DFT results

* NaLiSeO4 [I-4]: PBEsol+D3 energy of formation -1.4 eV/atom
* Ru2PtAl3 [Cmmm]: PBEsol elastic Debye temperature 490.2 K